Task: estimate the MACE-MPA-0 (machine-learned potential) result for B2 ZnTi (started as Pmma).
Answer: B0 108 GPa